First-principles data

When wurtzite-type AlN with scandium on 50% of the cation sites, filling adjoining basal planes sequentially (stress-free, Al24Sc24N48 cell, lowest unconstrained path found for polarization reversal in 48 formula units) is calculated with GGA-PBEsol (remark: not checked against measurements; the path passes a structure below both polar states; its saddle is one of uniform reversal), the switching barrier E$_b$ is 20.1 meV per formula unit.

We ran LDA on polar orthorhombic (Pca21) Hf0.5Zr0.5O2 with Ca on 3.12% of the cation sites and compensating vacancies on 1.56% of the O sites ((001) film at -3% biaxial strain, one quasi-random Zr16Hf15CaO63 cell, lowest unconstrained path found for polarization reversal in 32 formula units) (remark: not checked against measurements; the path passes a structure below both polar states) and found that its switching barrier E$_b$ is 28.3 meV per formula unit.

When wurtzite Ga0.75Sc0.25N with O on 6.25% of the anion sites and compensating vacancies on 2.08% of the cation sites (stress-free, one quasi-random Ga35Sc12N45O3 cell, lowest unconstrained path found for polarization reversal in 48 formula units) is calculated with r²SCAN (remark: not checked against measurements), the switching barrier E$_b$ is 88.9 meV per formula unit.

When titanium-doped Hf$_{0.5}$Zr$_{0.5}$O$_2$ in the polar Pca2_1 phase, Ti on 6.25% of cation sites ((001) film at +2% biaxial strain, one quasi-random Hf15Zr15Ti2O64 cell, uniform polarization reversal with oxygen crossing the cation planes, through Pbcm) is calculated with LDA (remark: not checked against measurements), the switching barrier E$_b$ is 137.1 meV per formula unit, the energy offset of the reversed-polarization state from the starting state, without dopant migration is 0.5 meV per formula unit and the P$_s$ = ΔP/2 along the c axis is 70.8 μC/cm².

We ran HSE06 on r2SCAN+rVV10 geometries on Dy-doped wurtzite AlN with Dy on 33.3% of cation sites (stress-free, one quasi-random Al32Dy16N48 cell, uniform polarization reversal through the layered hexagonal structure) (remark: not checked against measurements) and found that its switching barrier E$_b$ is 221.6 meV per formula unit.

We ran GGA-PBEsol on orthorhombic Pca2₁ HfO$_2$ with Zr on 25% of cation sites, the dopants ordered in consecutive neighbouring cation planes perpendicular to the polar phase's b axis (stress-free, Hf24Zr8O64 cell, lowest unconstrained path found for polarization reversal in 32 formula units) (remark: not checked against measurements) and found that its switching barrier E$_b$ is 60.8 meV per formula unit.

When HfO$_2$ (polar orthorhombic, No. 29) doped with La and Ta on 3.12% and 3.12% of the cation sites respectively (stress-free, one quasi-random Hf30LaTaO64 cell, uniform polarization reversal with oxygen crossing the cation planes, through Pbcm) is calculated with GGA-PBEsol (remark: not checked against measurements), the switching barrier E$_b$ is 160.8 meV per formula unit, the energy offset of the reversed-polarization state from the starting state, without dopant migration is 0.2 meV per formula unit and the P$_s$ = ΔP/2 along the c axis is 68.0 μC/cm².

When HfO$_2$:La (Pca2₁, 6.25% cation-site substitution, 1.56% of O sites vacant for charge balance) (stress-free, one quasi-random Hf30La2O63 cell, uniform polarization reversal with the polar and spacer layers swapping roles) is calculated with r2SCAN+rVV10 (remark: not checked against measurements; another path to the same state is lower), the switching barrier E$_b$ is 83.0 meV per formula unit.

We ran r²SCAN on polar orthorhombic (Pca21) Hf0.5Zr0.5O2 with Ni on 9.38% of the cation sites and compensating vacancies on 4.69% of the O sites (stress-free, one quasi-random Zr15Hf14Ni3O61 cell, uniform polarization reversal with oxygen crossing the cation planes, through Pbcm) (remark: not checked against measurements) and found that its switching barrier E$_b$ is 162.0 meV per formula unit, its energy offset of the reversed-polarization state from the starting state, without dopant migration is 40.7 meV per formula unit and its P$_s$ = ΔP/2 along the c axis is 72.3 μC/cm².

We ran r²SCAN on polar orthorhombic (Pca21) ZrO2 with Ca on 3.12% of the cation sites and compensating vacancies on 1.56% of the O sites ((001) film at -3% biaxial strain, one quasi-random Zr31CaO63 cell, uniform polarization reversal through the tetragonal structure) (remark: not checked against measurements) and found that its switching barrier E$_b$ is 37.4 meV per formula unit, its energy offset of the reversed-polarization state from the starting state, without dopant migration is 20.1 meV per formula unit and its P$_s$ = ΔP/2 along the c axis is 56.6 μC/cm².

We ran HSE06 on r2SCAN+rVV10 geometries on HfO$_2$ (polar orthorhombic, No. 29) doped with Y and Nb on 3.12% and 3.12% of the cation sites respectively (stress-free, one quasi-random Hf30YNbO64 cell, lowest unconstrained path found for polarization reversal in 32 formula units) (remark: not checked against measurements) and found that its switching barrier E$_b$ is 67.4 meV per formula unit.

We ran r²SCAN on Hf$_{0.5}$Zr$_{0.5}$O$_2$:Cr (Pca2₁, 6.25% cation-site substitution, 1.56% of O sites vacant for charge balance) (stress-free, one quasi-random Hf15Zr15Cr2O63 cell, lowest unconstrained path found for polarization reversal in 32 formula units) (remark: not checked against measurements; the saddle is unconfirmed) and found that its switching barrier E$_b$ is 38.8 meV per formula unit.

When cerium-doped ZrO$_2$ in the polar Pca2_1 phase, Ce on 6.25% of cation sites ((001) film at 0% biaxial strain, one quasi-random Zr30Ce2O64 cell, uniform polarization reversal with the polar and spacer layers swapping roles) is calculated with HSE06 on r2SCAN+rVV10 geometries (remark: not checked against measurements), the switching barrier E$_b$ is 32.6 meV per formula unit.

We ran r²SCAN on wurtzite GaN co-doped with Ca (16.7% of cation sites) and Ti (16.7% of cation sites) (stress-free, one quasi-random Ga32Ca8Ti8N48 cell, lowest unconstrained path found for polarization reversal in 48 formula units) (remark: not checked against measurements) and found that its switching barrier E$_b$ is 68.8 meV per formula unit.

When Pca21-phase Hf$_{0.5}$Zr$_{0.5}$O$_2$ doped with 6.25% Y and 3.12% Ge (cation-site basis) and containing 1.56% compensating O vacancies (O-site basis) (stress-free, one quasi-random Zr15Hf14Y2GeO63 cell, uniform polarization reversal with oxygen crossing the cation planes, through Pbcm) is calculated with HSE06 on r2SCAN+rVV10 geometries (remark: not checked against measurements), the switching barrier E$_b$ is 170.6 meV per formula unit.

We ran r²SCAN on ZrO$_2$:Y (Pca2₁, 6.25% cation-site substitution, 1.56% of O sites vacant for charge balance) ((001) film at +1% biaxial strain, one quasi-random Zr30Y2O63 cell, lowest unconstrained path found for polarization reversal in 32 formula units) (remark: not checked against measurements) and found that its switching barrier E$_b$ is 15.2 meV per formula unit.

When La-doped wurtzite AlN with La on 8.33% of cation sites (stress-free, one quasi-random Al44La4N48 cell, uniform polarization reversal through the layered hexagonal structure) is calculated with HSE06 on r2SCAN+rVV10 geometries (remark: not checked against measurements), the switching barrier E$_b$ is 268.7 meV per formula unit.

We ran r²SCAN on Ga-doped wurtzite Al$_{0.75}$Sc$_{0.25}$N with Ga on 25% of cation sites (stress-free, one quasi-random Al24Sc12Ga12N48 cell, uniform polarization reversal through the layered hexagonal structure) (remark: not checked against measurements) and found that its switching barrier E$_b$ is 197.4 meV per formula unit and its energy offset of the reversed-polarization state from the starting state, without dopant migration is 3.6 meV per formula unit.

We ran LDA on Sc-doped wurtzite GaN with Sc on 25% of cation sites (stress-free, one quasi-random Ga36Sc12N48 cell, uniform polarization reversal through the layered hexagonal structure) (remark: not checked against measurements) and found that its switching barrier E$_b$ is 252.1 meV per formula unit and its energy offset of the reversed-polarization state from the starting state, without dopant migration is 2.0 meV per formula unit.

When wurtzite AlN with La on 8.33% of the cation sites, with the dopants filling whole columns along c (stress-free, Al44La4N48 cell, uniform polarization reversal through the layered hexagonal structure) is calculated with HSE06 on r2SCAN+rVV10 geometries (remark: not checked against measurements), the switching barrier E$_b$ is 299.8 meV per formula unit.

When wurtzite AlN co-doped with Mg (16.7% of cation sites) and Ta (8.33% of cation sites) ((0001) film at -2% biaxial strain, one quasi-random Al36Mg8Ta4N48 cell, lowest unconstrained path found for polarization reversal in 48 formula units) is calculated with LDA (remark: not checked against measurements), the switching barrier E$_b$ is 90.7 meV per formula unit.

We ran r²SCAN on wurtzite AlN doped with Zn on 12.5% of cation sites and charge-compensated by vacancies on 4.17% of the N sites (stress-free, one quasi-random Al42Zn6N46 cell, lowest unconstrained path found for polarization reversal in 48 formula units) (remark: not checked against measurements) and found that its switching barrier E$_b$ is 75.1 meV per formula unit.

We ran HSE06 on r2SCAN+rVV10 geometries on Sc-doped wurtzite GaN with Sc on 20.8% of cation sites (stress-free, one quasi-random Ga38Sc10N48 cell, uniform polarization reversal through the layered hexagonal structure) (remark: not checked against measurements) and found that its switching barrier E$_b$ is 310.9 meV per formula unit.

We ran HSE06 on r2SCAN+rVV10 geometries on ZrO$_2$:Dy (Pca2₁, 6.25% cation-site substitution, 1.56% of O sites vacant for charge balance) (stress-free, one quasi-random Zr30Dy2O63 cell, uniform polarization reversal with the polar and spacer layers swapping roles) (remark: not checked against measurements) and found that its switching barrier E$_b$ is 32.6 meV per formula unit.

When polar orthorhombic (Pca21) HfO2 with In on 6.25% of the cation sites and compensating vacancies on 1.56% of the O sites (stress-free, one quasi-random Hf30In2O63 cell, uniform polarization reversal through the tetragonal structure) is calculated with r²SCAN (remark: not checked against measurements), the switching barrier E$_b$ is 66.2 meV per formula unit, the energy offset of the reversed-polarization state from the starting state, without dopant migration is -1.3 meV per formula unit and the P$_s$ = ΔP/2 along the c axis is 48.5 μC/cm².

When HfO$_2$:Mg (Pca2₁, 6.25% cation-site substitution, 3.12% of O sites vacant for charge balance) (stress-free, one quasi-random Hf30Mg2O62 cell, lowest unconstrained path found for polarization reversal in 32 formula units) is calculated with HSE06 on r2SCAN+rVV10 geometries (remark: not checked against measurements), the switching barrier E$_b$ is 36.3 meV per formula unit.

We ran HSE06 on r2SCAN+rVV10 geometries on Hf$_{0.5}$Zr$_{0.5}$O$_2$ (polar orthorhombic, No. 29) doped with Ca and W on 6.25% and 6.25% of the cation sites respectively (stress-free, one quasi-random Hf14Zr14Ca2W2O64 cell, uniform polarization reversal with oxygen crossing the cation planes, through Pbcm) (remark: not checked against measurements) and found that its switching barrier E$_b$ is 164.2 meV per formula unit.

When Y-doped wurtzite Al$_{0.75}$Sc$_{0.25}$N with Y on 12.5% of cation sites (stress-free, one quasi-random Al30Sc12Y6N48 cell, lowest unconstrained path found for polarization reversal in 48 formula units) is calculated with GGA-PBEsol (remark: not checked against measurements), the switching barrier E$_b$ is 49.0 meV per formula unit.

When w-AlN:(Mg,O) with Mg substituting 8.33% of cations and O substituting 8.33% of anions (stress-free, one quasi-random Al44Mg4N44O4 cell, lowest unconstrained path found for polarization reversal in 48 formula units) is calculated with LDA (remark: not checked against measurements), the switching barrier E$_b$ is 81.8 meV per formula unit.

We ran LDA on tin-doped HfO$_2$ in the polar Pca2_1 phase, Sn on 18.8% of cation sites (stress-free, one quasi-random Hf26Sn6O64 cell, uniform polarization reversal with the polar and spacer layers swapping roles) (remark: not checked against measurements) and found that its switching barrier E$_b$ is 64.7 meV per formula unit, its energy offset of the reversed-polarization state from the starting state, without dopant migration is -1.2 meV per formula unit and its P$_s$ = ΔP/2 along the c axis is 51.9 μC/cm².

We ran HSE06 on r2SCAN+rVV10 geometries on polar orthorhombic (Pca21) Hf0.5Zr0.5O2 with Te on 12.5% of the cation sites (stress-free, one quasi-random Hf14Zr14Te4O64 cell, uniform polarization reversal through the tetragonal structure) (remark: not checked against measurements; the tetragonal structure is distorted) and found that its switching barrier E$_b$ is 68.6 meV per formula unit.

We ran HSE06 on r2SCAN+rVV10 geometries on cerium-doped HfO$_2$ in the polar Pca2_1 phase, Ce on 9.38% of cation sites (stress-free, one quasi-random Hf29Ce3O64 cell, uniform polarization reversal with the polar and spacer layers swapping roles) (remark: not checked against measurements; may be too low, as this method's own top may lie elsewhere; another path to the same state is lower) and found that its switching barrier E$_b$ is 36.0 meV per formula unit.